{"formula": "BaMnTe2", "sg": "Pnma", "xc": "r2SCAN+rVV10", "ρ [g cm⁻³]": 5.29, "energy above the lowest-energy combination of other phases [meV/atom]": 28, "cohesive energy per atom [eV atom⁻¹]": 3.98}
{"formula": "cadmium hafnate", "sg": "R-3", "xc": "hybrid DFT (HSE06)", "calculated VBM–CBM gap [eV]": 4.59}
{"formula": "MnMgLa2O6", "sg": "P21/c", "xc": "DFT (r2SCAN)", "B0 [GPa]": 159}
{"formula": "rhombohedral perovskite CuLaO3", "xc": "r2SCAN+rVV10", "ρ [g cm⁻³]": 7.32, "energy above the lowest-energy combination of other phases [meV/atom]": -49, "cohesive energy per atom [eV atom⁻¹]": 5.72}
{"formula": "La3Mg4Si4", "sg": "Immm", "case": "(107) surface", "xc": "DFT (r2SCAN)", "WF [eV]": 3.50}
{"formula": "tetragonal perovskite lead titanium oxide", "xc": "r2SCANh", "formation energy [eV atom⁻¹]": -2.55, "experiment": "formation enthalpy = -1145.2 kJ/mol, or -2.3738 eV/atom (tetragonal, 298 K)"}
{"formula": "GaZn2NaTe4", "sg": "I-4", "xc": "hybrid DFT (HSE06)", "calculated smallest direct band-gap energy Eg,dir [eV]": 1.49}
{"formula": "defect chalcopyrite manganese thiogallate", "xc": "hybrid DFT (HSE06)", "phonon mean free path at 50% cumulative lattice thermal conductivity at 300 K (BTE, HSE06) [nm]": 128.6, "4ph share of the total scattering rate of heat-carrying phonons at 300 K (HSE06 phonon BTE) [%]": 10.1}
{"formula": "Y3N2", "sg": "R-3m", "case": "(01-15) slab", "xc": "DFT (r2SCAN)", "specific surface energy [J/m2]": 1.05}
{"formula": "Be2Si2AsP3", "sg": "C2", "case": "temperature: 300, mass of: As, mass: 31.0", "xc": "Boltzmann equation in the hybrid HSE06, with As's mass set to 31", "wave-like tunneling fraction of κL at 300 K from the HSE06 Boltzmann transport equation with one element's atomic mass altered [%]": 0.00, "HSE06-BTE ratio of four-phonon to total scattering for heat-conducting modes at T = 300 K, with the mass of one atomic species altered [%]": 5.0, "MFP above which phonons carry half of the heat at 300 K (HSE06 Boltzmann transport, mass of one element altered) [nm]": 579.6, "a-axis phonon thermal conductivity κph at T = 300 K from HSE06 Boltzmann transport with one element's mass artificially changed [W/m-K]": 127.51, "κph,b (300 K, HSE06 BTE, modified mass for one atomic species) [W/m-K]": 117.70, "c-axis κL at 300 K (HSE06, phonon BTE, one element's mass modified) [W/m-K]": 121.75}
{"formula": "Sc2SiS", "sg": "Cmcm", "xc": "r2SCAN, with independent particles", "film k at 193 nm": 1.92, "193 nm refractive index (RI) of the film": 2.08}
{"formula": "ordered In0.25Al0.75Sb", "sg": "P-43m", "xc": "r2SCAN+rVV10", "B0 [GPa]": 54}
{"formula": "calcium scandate", "sg": "Cmce", "case": "(100) slab", "xc": "DFT (r2SCAN)", "IP [eV]": 6.04}
{"formula": "AlCoZr4", "sg": "P4/mcc", "case": "nonmagnetic calculation", "xc": "DFT (r2SCAN)", "formation energy [eV atom⁻¹]": -0.24}
{"formula": "α-trizinc bis(orthophosphate)", "sg": "C2/c", "case": "temperature: 300", "xc": "Boltzmann equation in PET-OMat, on a structure that the potential relaxed and DFT didn't", "proportion of lattice thermal conductivity due to interband phonon tunnelling at 300 K (Boltzmann transport, machine-learned interatomic potential) [%]": 10.33, "fraction of the scattering of heat-carrying phonons arising from four-phonon (4ph) processes at 300 K in a Boltzmann transport calculation with a machine learning interatomic potential (MLIP) [%]": 19.5, "Λ at κ_cum/κL = 0.5 (MLP-based phonon BTE, 300 K) [nm]": 24.8, "a-axis lattice thermal conductivity at 300 K (BTE, machine-learned potential) [W/m-K]": 2.64, "κ_lat along the b axis at 300 K from the phonon Boltzmann equation with a machine-learned potential [W/m-K]": 2.75, "MLIP-based BTE lattice thermal conductivity along c at 300 K [W/m-K]": 2.33}
{"formula": "Zn3Y2", "sg": "Cmcm", "xc": "r2SCAN, from the Fermi surface", "mean plasma frequency [eV]": 3.93}
{"formula": "RbNa2CrO4", "sg": "I-42m", "xc": "r2SCAN+U, with HSE06's ε∞", "maximum thickness-mode coupling k_t² for longitudinal bulk acoustic waves [%]": 2.9, "largest g33 over all crystal orientations [mV m/N]": 143.2, "maximum energy harvesting figure of merit e31,f²/ε [GPa]": 6.0, "k²_max (thickness-shear mode) [%]": 10.5}
{"formula": "GdLa2Si2", "sg": "P4/mbm", "case": "(301) slab", "xc": "DFT (r2SCAN)", "specific surface energy [J/m2]": 1.07}
{"formula": "InRhSc4", "sg": "F-43m", "xc": "DFT (PBEsol)", "average volume per atom [Å³/atom]": 21.1}
{"formula": "α-zirconium sulphate", "case": "temperature: 300, mass of: Zr, mass: 300.0", "xc": "Boltzmann equation in the hybrid HSE06, with Zr's mass set to 300", "average phonon linewidth-to-frequency ratio at 300 K from the HSE06 Boltzmann transport equation with the mass of one element altered [%]": 8.38}
{"formula": "RhZnLa3S7", "sg": "P63", "xc": "Boltzmann equation in r2SCAN", "r2SCAN BTE coherent share of κ_lat at 300 K [%]": 9.85, "r2SCAN anisotropy ratio (max/min) of the lattice thermal conductivity κL at 300 K": 2.87, "lattice thermal conductivity along the least conductive direction at 300 K (r2SCAN) [W/m-K]": 1.20, "average frequency-normalised phonon broadening at 300 K at the r2SCAN level [%]": 1.7, "average lattice thermal conductivity at 300 K from the Boltzmann transport equation with r2SCAN [W/m-K]": 1.95}
{"formula": "Ga2Ir2Y", "sg": "P4/nmm", "case": "(112) slab", "xc": "DFT (r2SCAN)", "specific surface energy [J/m2]": 1.52}
{"formula": "Ti3GeO8", "sg": "C222", "xc": "hybrid DFT (HSE06)", "calculated smallest direct band-gap energy Eg,dir [eV]": 3.99, "calculated fundamental gap including spin–orbit effects [eV]": 3.98}
{"formula": "orthorhombic perovskite barium titanium oxide", "xc": "DFT (r2SCAN)", "magnetization M [μB per atom]": 0.00}
{"formula": "Pr3Pd2PtAl3", "sg": "P-62m", "xc": "DFT (r2SCAN)", "shear elastic modulus [GPa]": 35, "Young's modulus of elasticity [GPa]": 93}
{"formula": "Au2Ag3Ba3", "sg": "Cmcm", "xc": "DFT (r2SCAN)", "ρ [g cm⁻³]": 7.57, "energy above the lowest-energy combination of other phases [meV/atom]": 16, "cohesive energy per atom [eV atom⁻¹]": 3.20, "density of states at the Fermi energy [per eV per atom]": 0.45}
{"formula": "AsI7", "sg": "P-421m", "xc": "DFT (r2SCAN)", "electronic dielectric permittivity εel (r2SCAN meta-GGA)": 6.46}
{"formula": "BiMnO5As", "sg": "P-1", "xc": "PBEsol+DMFT at 600 K with no U on the anions, paramagnetic, at long wavelengths", "zero-frequency electronic refractive index n(0) within DMFT": 2.169}
{"formula": "BeHg3Te4", "sg": "P-43m", "xc": "QSGW", "minimum direct band gap (QSGW) [eV]": 1.18}
{"formula": "Sr2Ba2As2O", "sg": "I4/mmm", "xc": "hybrid DFT (HSE06)", "calculated smallest direct band-gap energy Eg,dir [eV]": 1.19}
{"formula": "lithium orthogermanate", "sg": "Cmcm", "xc": "DFT (r2SCAN)", "lattice thermal conductivity κa at 300 K from r2SCAN BTE calculations [W/m-K]": 9.93, "b-axis lattice thermal conductivity at 300 K from the Boltzmann transport equation with r2SCAN [W/m-K]": 8.90, "κph ∥ c (300 K, BTE, r2SCAN) [W/m-K]": 12.34, "phonon MFP at 50% of cumulative κL at 300 K from the Boltzmann transport equation with r2SCAN [nm]": 34.4, "isotropic average of the lattice thermal conductivity tensor at 300 K without isotopic disorder (phonon Boltzmann equation, r2SCAN meta-GGA) [W/m-K]": 10.58, "four-phonon scattering fraction for heat-carrying modes at 300 K from the Boltzmann transport equation with r2SCAN [%]": 5.0}
{"formula": "titanium(IV) oxysulfate", "sg": "Pna21", "xc": "DFT (r2SCAN)", "magnetization M [μB per atom]": 0.00}